Calculated properties

* hexagonal AgF2K (P6_3/mmc), (11-20) plane strained biaxially by +3%, remaining dimensions unchanged: BLYP calculated minimum vertical band gap 2.096 eV
* trigonal HfNbTe6Zr (P3m1): HSE (remark: doubtful: it includes the strain energy of another functional's geometry) ΔE_f -0.8 eV atom⁻¹
* rhombohedral AlCV2 (R-3m): PET-OMAD-S (machine-learned potential) (remark: without LO-TO splitting) ω_max(Γ) 721 cm^-1
* YZrInAl (P4mm): GGA-PBEsol DOS within ~0.2 eV of E_F 0.777 states/eV per atom, ⟨v_F⟩ 3.193 10⁵ m/s
* rhombohedral CsHS (R3m): DFT-LDA average volume per atom 28 A^3/atom
* SnSi3Ge4 (P3m1): rSCAN DOS within ~0.2 eV of E_F 0.070 states/eV per atom
* tetragonal Ba2BeN2 (I4/mmm): r²SCAN calculated band gap 1.1 eV
* Heusler Co2MnGa (Fm-3m), +1.6% uniaxial strain along [110]: MACE-MPA-0 (machine-learned potential) lowest zone-center optical phonon frequency (negative if imaginary) 198.1 cm^-1
* tetragonal SeTi2 (P4/nmm): GGA-PBEsol DOS within ~0.2 eV of E_F 0.827 states/eV per atom, direction-averaged ω_p 2.095 eV, intraband plasma frequency ω_p (E ∥ ab) 2.337 eV, c-axis Drude plasma frequency 1.499 eV, direction-averaged ρλ 32.91 10⁻¹⁶ Ω m², in-plane ρλ product 26.26 10⁻¹⁶ Ω m²
* trigonal AsIn4P3 (P3m1): PET-MAD-S 1.6 (machine-learned potential) average volume per atom 26 A^3/atom
* tetragonal Ir2PtTi3 (P4/mmm): GGA-PBEsol average volume per atom 15 A^3/atom
* hexagonal AsCa2Cu2P (P-6m2): HSE lowest zone-center optical phonon frequency (negative if imaginary) 91.64 cm^-1
* monoclinic AcCs2LaS4 (P2/m): GGA-PBEsol average volume per atom 33 A^3/atom
* trigonal BiO6PSr (P312), fixed BaBiPO6 cell: AM05 mean electronic dielectric constant ε_∞ 4.207, n_∞ (orientational average) 2.051
* Cs2KMoBr4F2 (I4/mmm): HSEsol (remark: doubtful: the cell and its end members may not have kept one structure) Cs2KMoBr6–Cs2KMoF6 mixing energy (Fm-3m endmembers as reference) 18.19 meV per atom
* monoclinic Be2BiSb3Si2 (C2): SCAN+rVV10 harmonic average of the effective mass of holes over crystal directions 0.175 m₀, BeSiSb2–BeSiBi2 mixing energy (I-42d endmembers as reference) 1.249 meV per atom
* dehydroxylated pyrophyllite (Al2O11Si4): rVV10 calculated band gap 3.9 eV
* Ga2TeS (R3m): PBEsol+D3(BJ) CBM effective mass 0.21 m₀
* Nb6PtAu (Pm-3): HSE calculated band gap 0.0 eV
* Mg4STe3 (R3m): r2SCAN+SOC CBM effective mass 0.26 m₀
* rhombohedral Ca3GeS8Sr3 (R-3m): SevenNet-0 (machine-learned potential) shear modulus (VRH average) 26.84 GPa, Hill-averaged Young's modulus 68.50 GPa, elastic constant C11 81.90 GPa, elastic constant C12 31.35 GPa, elastic constant C13 36.50 GPa, elastic constant C33 87.30 GPa
* monoclinic AuC8CuN6 (Cm): PET-OMAD-S+D3(BJ) (machine-learned potential) (remark: doubtful: it relaxed to a cell whose proportions differ from the given one's by over 8%) ΔE_f 0.6 eV atom⁻¹
* tetragonal Co3ScTi2 (P4/mmm): r2SCAN+rVV10 DOS within ~0.4 eV of E_F 0.901 states/eV per atom
* monoclinic AlGaIn2P4 (Pm), -2% [010] uniaxial strain: GGA-PBEsol lowest zone-center optical phonon frequency (negative if imaginary) 49.81 cm^-1